- amorphous indium gallium zinc oxide with an atomic ratio of In:Ga:Zn = 1:3:2, Ga atom (bonded to 4 O; 2.59 Å from the defect) at an O vacancy (charge 0; the missing O was bonded to 1 In, 1 Ga and 1 Zn; nearest metals Zn at 1.7 Å, In at 2.0 Å, Ga at 2.6 Å, Zn at 3.2 Å and Ga at 3.6 Å): HSE06 on r²SCAN geometries (remark: such values missed their lab check; a learned potential made the glass) quadrupole coupling C_Q of ⁷¹Ga 20.5 MHz
- amorphous indium gallium zinc oxide with an atomic ratio of In:Ga:Zn = 2:2:1, O atom (bonded to 1 In and 2 Ga at 1.85 to 2.42 Å), defect-free, melt-quenched sample 8: LAK on r²SCAN geometries (remark: such values missed their lab check; a learned potential made the glass) quadrupole coupling C_Q of ¹⁷O 3.25 MHz
- gas-phase dissociative electron attachment e⁻ + PhCOOH → C7H5O (SMILES O=[C]c1ccccc1) + OH⁻, parent molecule: benzoic acid: r²SCAN-D4//ωB97X-D3(BJ) (remark: not checked against measurements) thermochemical threshold energy at 0 K 2.92 eV
- amorphous In-Zn oxide (In:Zn = 1:3), O atom (of a hydroxyl; neighbours Zn at 2.02 Å (which has 4 O), In at 2.23 Å (6 O), In at 2.50 Å (6 O); H at 0.993 Å; 0.99 Å from the defect) at interstitial H (charge +1; as a hydroxyl; nearest metals Zn at 2.1 Å, Zn at 2.4 Å, In at 2.6 Å, In at 2.7 Å and Zn at 2.7 Å), 1 eV broadening, energy scale calibrated to ZnO's measured peak: r²SCAN with a full core hole (remark: not checked against measurements; a learned potential made the glass; includes a lasting rearrangement of the glass) peak cross-section of the O K-edge absorption (1st of 4 peaks) 0.78 Mb, peak cross-section of the O K-edge absorption (2nd of 4 peaks) 0.99 Mb, peak cross-section of the O K-edge absorption (3rd of 4 peaks) 1.09 Mb, peak cross-section of the O K-edge absorption (4th of 4 peaks) 0.53 Mb
- Langmuir–Hinshelwood step AlH3Cl* + IrCl2* → AlH2Cl* + IrHCl2* on Ir(111): rev-vdW-DF2 (remark: this method missed its lab check; a bond is so stretched that an adsorbate may be little more than its pieces; the barrier may be far too high, as the path may not begin at the reactant's lowest pose; only an estimate, as no saddle converged) activation barrier from the separately adsorbed reactants 0.45 eV
- vacancy-compensated Ba-doped HfO2 (monoclinic, P21/c) with 3.12% Ba on cation sites and 1.56% vacancies on O sites, εxx = εyy = +1% referred to the polar phase's (111) plane, this phase's own lowest-energy orientation, one SQS realization, Hf31BaO63: r²SCAN+rVV10 volume per cation site 33.02 Å³, mean in-plane stress (positive if tensile) -5.6 GPa
- transition state of the gas-phase abstraction Ru(C2H5)Cp(CO)2 + CH3 → Ru(C2H4)Cp(CO)2 + CH4, along the doublet reaction coordinate: ωB97X-D3(BJ) magnitude of the imaginary frequency 1661 cm-1, total Hirshfeld charge on the first reactant's atoms 0.04 e, net spin population on the first reactant's atoms 0.47
- dissociative ionization of gas-phase MoCl2Br2 by electron impact to give MoCl2Br⁺ + Br + 2e⁻: r²SCAN-D4//ωB97X-D3(BJ) (remark: not checked against measurements) thermochemical threshold energy at 0 K 11.75 eV
- non-crystalline InGaZnO4, O atom (bonded to 2 In and 2 Zn at 1.95 to 2.24 Å), defect-free, melt-quenched sample 3: LAK on r²SCAN geometries (remark: such values missed their lab check; a learned potential made the glass) quadrupole coupling C_Q of ¹⁷O 1.80 MHz
- excess Co atom in non-crystalline SiO2, q = +1 e, averaged over the simulation cells: DD-PBE0 on r²SCAN geometries (remark: the same calculation in r2SCAN missed its lab check; a learned potential made the glass) barrier to migrate 10 Å from its lowest site 0.60 eV
- gaseous TMDSO, name: 1,1,3,3-tetramethyldisiloxane: B2GP-PLYP-D3(BJ)//ωB97X-D3(BJ) vertical ionization energy 10.12 eV, adiabatic ionization energy 9.35 eV
- Si-I, Ge_Si-Si_i associate, charge +2, atom: Si with 9 Si at 2.46 to 2.78 Å and 1 Ge at 2.80 Å, part of the defect: r²SCAN ΔSCF (remark: such values missed their lab check; one k-point can split like atoms by about 0.3 eV; the frozen core may make Si's shifts 10 to 20% too large) core-level Si 2p binding-energy shift (relative to the perfect crystal) 1.92 eV, initial-state part of the Si 2p shift (relative to the perfect crystal) 1.99 eV, final-state (screening) part of the Si 2p shift (relative to the perfect crystal) -0.07 eV
- gas-phase reaction Al(CH3CH(CH3)O)(CH3)2 + Si(OH)3(Si(OH)3) → Al(Si(OH)3)(CH3)2 + Si(OH)3(OCH(CH3)2), second reactant: a molecular model of an oxygen vacancy, which is an Si-Si bond; surface modeled: silica: r²SCAN-D4//ωB97X-D3(BJ) (remark: not checked against measurements; another of the model's groups binds in the highest saddle, which may lie too low) transition-state enthalpy at 298 K (relative to the separated reactants, singlet path, step 1 of 2) -34.0 kJ/mol
- reactant complex of the gas-phase reaction Ru(C2H5)Cp(CO) + SiH3NHSiH3 → RuH(N(SiH3)2)(C2H5)Cp(CO), singlet; second reactant: a molecular model of an imide bridge; surface modeled: silicon nitride: ωB97X-D3(BJ) H-N distance (bond that the reaction breaks) 1.02 Å, H-N Mayer bond order (bond that the reaction breaks) 0.89, Ru-H distance (bond that the reaction forms) 2.63 Å, Ru-H Mayer bond order (bond that the reaction forms) 0.04, Ru-N distance (bond that the reaction forms) 2.20 Å, Ru-N Mayer bond order (bond that the reaction forms) 0.37
- the gas-phase dissociative ionization e⁻ + HCOOH → HOCH + O⁺ + 2 e⁻, parent molecule: formic acid: ωB97M-V//ωB97X-D3(BJ) thermochemical threshold energy at 0 K 21.30 eV
- beta-Si3N4 in P63/m, vacancy of N next to a vacancy of Si, charge 0, spin 1/2, on the N site with 3 Si at a mean 1.73 Å, about Cs symmetry, nucleus: N with 2 Si at 1.62 to 1.63 Å, 3.06 Å from the atom with the most spin, mean of 2 alike: hybrid DFT (HSE06) principal ¹⁴N hyperfine value (smallest in size) 4.66 MHz, principal ¹⁴N hyperfine value (middle in size) 4.78 MHz, principal ¹⁴N hyperfine value (largest in size) 13.4 MHz, core-polarization part of the isotropic ¹⁴N hyperfine coupling -2.70 MHz